Computed values

formula	case	theory	remark	out-of-plane IR intensity per cell [km/mol]
α-cristobalite SiO2(101) with 4.9 single silanols per nm²	band of the O-H stretch of weakly hydrogen-bonded OH bonded to Si (3 modes per cell) at the reacting site after the step O-SiMe3* + SiCl4 → O-SiCl3* + SiMe3Cl (earlier: SiMe3(NMe2) binds at O-H and loses NMe2 as HNMe2), 1.6 nm² cell	HSE06-D3(BJ)	not checked against measurements; the product may have lower forms	84